Computed values

With scalar-relativistic r2SCAN, we obtain for an isolated neutral Ar–Ba atom pair (lowest electronic state found) an energy of the next electron configuration found above the lowest at 1.2 Å separation of 0.07 eV, an energy of the next electron configuration found above the lowest at 1.3 Å separation of 0.33 eV, an energy of the next electron configuration found above the lowest at 1.4 Å separation of 0.24 eV, an energy of the next electron configuration found above the lowest at 1.5 Å separation of 0.02 eV, an energy of the next electron configuration found above the lowest at 1.6 Å separation of 0.35 eV and an energy of the next electron configuration found above the lowest at 1.8 Å separation of 0.61 eV. With r2SCAN ΔSCF on r2SCAN+rVV10 geometries, we obtain for a surface Al atom (bonded to 6 Ru and 3 Al, and to O of the adsorbate; 0.1 Å above the adsorbate-free surface's top heavy atom) beside intact adsorbed HCHO on clean RuAl(110) slab (coverage 1.00 per nm²) (remark: its lab check passed, but had no case like this; its calibration, in a metal, may not carry over) a BE(Al 2p3/2) relative to the Fermi edge with single-line experimental calibration of 72.27 eV. With DD-r2SCAN, we obtain for a vacant Mo site in molybdenite (MoS2) [P63/mmc] (net spin 1 μB at charge -1 and 0 μB at charge -2) (remark: the spin is unsure; a lower electronic state was found; an unsure charge correction; such values missed their lab check) a reorganisation energy λ for q = -1, starting at the q = -2 equilibrium geometry of 0.09 eV, a Huang–Rhys factor S for relaxation in charge state -1 from the geometry of charge state -2 of 5.0, an effective phonon energy ħΩ in charge state -1, along the -1/-2 configuration coordinate of 19 meV, a reorganisation energy λ for q = -2, starting at the q = -1 equilibrium geometry of 0.11 eV, a Huang–Rhys factor S for relaxation in charge state -2 from the geometry of charge state -1 of 5.2 and an effective phonon energy ħΩ in charge state -2, along the -1/-2 configuration coordinate of 21 meV. Calculations on an adlayer of NO on Pt(111) (1.29 nm² cell) with r2SCAN+rVV10//rev-vdW-DF2 yield an average adsorption energy per adsorbate at a coverage of 12.4 nm⁻² (negative if bound) of -1.45 eV. With r2SCAN+rVV10, we obtain for the reaction O(surface) + H2S(g) → S(surface) + H2O(g) on rearranged form of bare β-Ga2O3(010), after replacing 5.1 O per nm² by S (1.37 nm² cell) (remark: not checked against measurements) an integral reaction energy at this coverage, averaged from zero coverage of -0.96 eV and an interval-averaged reaction energy (coverage from 2.9/nm² to the current coverage) of -0.59 eV. With DFT (r2SCAN), we obtain for F substituting for O neighboring F substituting for O in monoclinic HfZrO4 [Pc] (polar orthorhombic phase, Hf and Zr in alternate (001) planes, charge -2, on the O site with 2 Zr at 2.04 to 2.16 Å and 1 Hf at 2.13 Å and the O site with 2 Zr at 2.03 to 2.16 Å and 1 Hf at 2.13 Å) (remark: such values missed their lab check) a defect-induced change in the 1s binding energy of one oxygen atom 3.6 Å from the center of the defect (initial-state model, relative to the perfect crystal) of -0.20 eV, an initial-state O 1s BE shift vs. pristine bulk (one atom at 3.8 Å from the defect center, lower-valued of 2 distinct environments there) of -0.46 eV, an initial-state O 1s core-level binding energy shift relative to the pristine crystal for an atom 3.8 Å from the defect center (higher value of 2 inequivalent site types at that distance) of -0.18 eV, a defect-induced change in the 1s binding energy of one oxygen atom 4.0 Å from the center of the defect (initial-state model, relative to the perfect crystal) of -0.23 eV and a defect-induced change in the 1s binding energy of one oxygen atom 4.4 Å from the center of the defect (initial-state model, relative to the perfect crystal) of -0.63 eV. Calculations on the reaction BuSH → SBu* + H* (by S-H scission, opening one of the surface's Si-Si bonds; BuSH = butanethiol) on Cl-passivated Si(100)-2×1 with each dimer atom bonded to one Cl (1.18 nm² cell, gas at 10 Pa) with transition-state theory on HSE06-D3(BJ)//r2SCAN+rVV10 (remark: r2SCAN+rVV10 missed its lab check on sticking probabilities; with estimated vibrations) yield a decadic logarithm of the rate coefficient in s⁻¹ for reaction out of the adsorbed state at 250 °C of -3.0. Calculations on the reaction OH* + CF3COOH → O2CCF3* + H2O on a-SiO2 (4.1 OH/nm²) (1.45 nm² cell, gas at 10 Pa) with transition-state theory on rev-vdW-DF2//r2SCAN+rVV10 (remark: this method missed its lab check on sticking probabilities; one patch of a glass that a learned potential made; the slab has a lower form) yield an Arrhenius activation energy of the reaction from the adsorbed state at 250 °C of 1.04 eV, a decadic logarithm of the rate coefficient in s⁻¹ for reaction out of the adsorbed state at 250 °C of 1.5, a log kb (base 10, backward reaction, s⁻¹) at 250 °C of 5.1 and a log10 of the reaction probability per surface collision at 250 °C of -8.4. With rev-vdW-DF2, we obtain for Ru(0001) with adsorbed SiF(CH3)3 a change in zero-point energy upon adsorption of 0 eV, a Bader charge on the adsorbate (net) of -0.05 e, a Δφ on adsorption at 1.02 nm² per adsorbate of -0.97 eV and a largest harmonic frequency of the adsorbed species of 3023 cm⁻¹. With DFT (r2SCAN), we obtain for the In_Ag–Pd_Ag defect pair in cubic Ag [Fm-3m] (108-site supercell, 4.12 Å apart, on lattice sites 4.11 Å apart, sharing 4 host neighbours) a nearest Pd–Ag separation of 2.88 Å and a displacement of Pd from the ideal lattice site of 0.02 Å. With r2SCAN with semicore states, we obtain for an In atom (bonded to 6 O at 2.13 to 2.42 Å) in In2O3 in the amorphous state (defect-free, quenched sample 3) (remark: such values missed their lab check, which had only other elements; a learned potential made the glass) a quadrupole coupling constant C_Q of ¹¹⁵In of 140 MHz. Calculations on polar orthorhombic (Pca21) ZrO2 with Bi on 6.25% of the cation sites and compensating vacancies on 1.56% of the O sites (stress-free, one quasi-random Zr30Bi2O63 cell) with r2SCAN+rVV10 yield a ρ of 6.275 g/cm3 and an effective polar optical phonon frequency of 297 cm⁻¹. Calculations on a Ga atom (neighbours O at 1.92, 1.95, 1.98, 2.00 and 2.03 Å; H at 1.83 Å; nearest metal Zn at 2.85 Å; 1.83 Å from the defect) at interstitial H (charge -1; as H on metal; nearest metals Ga at 1.8 Å, In at 1.9 Å, Ga at 2.7 Å, Zn at 3.0 Å and In at 3.1 Å) in InGaZnO4 in the amorphous state with DFT (r2SCAN) (remark: such values missed their lab check; a learned potential made the glass; usually not the lowest form at this charge) yield a C_Q (e²qQ/h) of ⁷¹Ga of 10.0 MHz and an electric-field-gradient (EFG) asymmetry η of 0.38. With r2SCAN-D4/SMD//B3LYP-D4, we obtain for the aqueous cleavage of the Si-C bond of Si(OH)3-CH2SiH3 (a cluster model of SiC or SiCO) by two HF (3 further explicit waters, etchant at 1 mol/L, its parts already together, an alternative to the lowest path found, dissociative path) (remark: this method missed its lab check; rough, as a constrained structure stands in for a saddle) an overall free-energy barrier ΔG‡ (25 °C, largest climb from the reactants or any earlier minimum) of 139.7 kJ mol⁻¹. With hybrid DFT (HSE06), we obtain for a vacant La site in A-La2O3 (net spin 0 μB at charge -1 and 1 μB at charge -2, in a metastable form at charge -2) (remark: a lower electronic state was found; one charge is never the lowest (negative U); the carrier changes its orbital on the way; one vibration describes it poorly; from an extrapolated curve; such barriers missed their lab check, and real ones can be far lower) a classical e⁻ capture barrier (CCD curve crossing, q_initial = -1) of 0.04 eV. With r2SCAN ΔSCF, we obtain for O on N's site next to O on N's site in Si2N2O [Cmc21] (charge -2, atom: Si with 1 O at 1.67 Å and 2 N at 1.78 to 1.82 Å, 1.7 Å from the defect) (remark: such values missed their lab check; the frozen core may make Si's shifts 10 to 20% too large) a Si 2p core-level shift relative to the perfect crystal of -3.00 eV, an initial-state component of the silicon 2p XPS chemical shift, referenced to the defect-free host of -2.48 eV and a screening contribution to the Si 2p binding-energy shift with respect to the pristine crystal of -0.52 eV. Calculations on a neutral C atom on Si's site in H-covered Si(001)-2×1, strained by +1.5% in its plane (2.44 nm² cell) with rev-vdW-DF2//r2SCAN+rVV10 (remark: r2SCAN+rVV10 missed its lab check) yield a ΔE(9→top), negative when favorable of -0.93 eV, a second-layer (first subsurface layer) segregation energy, referenced to the ninth layer, negative if favourable of -0.43 eV, a ΔE_seg (L9 → L3, trough site between dimer rows), <0 favourable of 0.45 eV, a ΔE_seg (L9 → L3, sub-dimer-row site), <0 favourable of -0.58 eV, an E_seg(9→4), inter-row site, negative = favourable of 0.27 eV and a segregation energy from layer 9 to layer 4 (beneath a dimer row), negative if favorable of -0.42 eV. Calculations on the etch step *NbCl2 + *Cl → NbCl3(g) (the Nb is an adatom, and takes Cl from the terrace) on Nb(110) whose terrace holds 3.3 Cl atoms per nm² (1.23 nm² cell) with transition-state theory on rev-vdW-DF2//r2SCAN+rVV10 (remark: not checked against measurements; the products lie above the transition state) yield a log10 of the rate constant of the barrier-crossing step at 25 °C, with k in s⁻¹ of 4.1, a log10 of the rate constant of the barrier-crossing step at 250 °C, with k in s⁻¹ of 8.0 and a log10 of the rate constant of the barrier-crossing step at 600 °C, with k in s⁻¹ of 10.0. With r2SCAN+rVV10, we obtain for the reaction Si-C + HF → Si-F + H-C of one molecule with one Si-C bond in amorphous SiBCN with 8% H (modelled as Si28B24N54C8H10) (at one 2.01 Å bond picked as typical, with the attacked Si bonded to 2 N and 2 C, and the leaving C to 4 Si at angles of 91°, 115° and 117° to the bond, in the product) (remark: the glass is a bond-switching model; the molecule splits at another bond first) a Bader charge on Si at the site of attack of 3.03 e, a Bader charge of the leaving carbon of -2.01 e, a Bader charge of the fluorine from the molecule of -0.90 e and an atoms-in-molecules (AIM) net charge of the transferred hydrogen of 0.03 e. Calculations on the gas-phase reaction MoCl5 → MoCl4 + Cl with ωB97M-V//PBE0-D3(BJ) yield a ΔH_diss(298 K) of the bond of 165.0 kJ mol⁻¹, a ΔG (298 K, 1 bar) of 124 kJ mol⁻¹, a ΔG (500 K, 1 bar) of 97 kJ mol⁻¹ and a ΔG (700 K, 1 bar) of 71 kJ mol⁻¹. With PBEsol ΔSCF on r2SCAN+rVV10 geometries, we obtain for a surface W atom (bonded to H and 10 W, and to S of the adsorbate; 0.1 Å above the adsorbate-free surface's top heavy atom) beside the adsorbed product of the step EtSH → SEt* + H* (EtSH dissociates at a bond to H) on adsorbate-free W(110) (coverage 0.88 per nm²) (remark: its lab check passed, but had no case like this; the product may have lower forms) a BE(W 4f7/2) relative to the Fermi edge with single-line experimental calibration of 31.30 eV and a W 4f7/2 core-level shift with respect to the substrate line of -0.09 eV. Calculations on an ordered monolayer of the alcohol C18H38O (R-OH → RO* + H*, R = octadecyl, H* on a surface anion) on bare monoclinic WO3(001) (1.84 molecules per nm², 1 per cell) with r2SCAN+rVV10 on rev-vdW-DF2 geometries (remark: this kind of calculation missed its lab check; such changes were mostly too negative; protons moved, so the layer isn't quite the equation's product) yield a coating-induced work function change Δφ from the vacuum level shift under flat-band conditions of -1.19 eV. With transition-state theory on PBE0-D3(BJ), we obtain for the gas-phase reaction Zn(iBu)Cl → ZnHCl + Me2C=CH2 (remark: not checked against measurements) a lg(k∞/s⁻¹) at T = 200 °C of -8.7, a lg(k∞/s⁻¹) at T = 300 °C of -4.8 and a lg(k∞/s⁻¹) at T = 400 °C of -2.1. With ωB97M-V//ωB97X-D3(BJ), we obtain for the gas-phase dissociation GaCl3(thf) → GaCl2(thf) + Cl (thf: tetrahydrofuran) (remark: not checked against measurements) a dissociation energy at 0 K of 4.49 eV.